r2SCAN shifted to the HSE06 gap run on Cs2RbZrOF5 (I4mm, #107) finished: refractive index n (λ → ∞) = 1.55, high-frequency dielectric constant = 2.39, refractive index at 589 nm = 1.56, long-wavelength Δn = 0.069, birefringence Δn at 589 nm = 0.075, Abbe's number = 63